Computed values

* cyclo[CH2CH2CH2CH2CH2CH2CH2CH2]* → cyclo[CH2CH2CH2CH2CH2CH2CH2CH]* + H* on Ru(0001): harmonic transition-state theory on optB88-vdW//rev-vdW-DF2 (remark: the same calculation in rev-vdW-DF2 missed its lab check on barriers) log10 of the forward rate constant in s⁻¹ (200 °C) 5.5, log10 of the forward rate constant in s⁻¹ (300 °C) 6.8, log10 of the forward rate constant in s⁻¹ (400 °C) 7.7, log10 of the backward rate constant in s⁻¹ (300 °C, per site at unit coverages) 6.3, log10 of the reaction probability per collision from the gas (300 °C) -1.5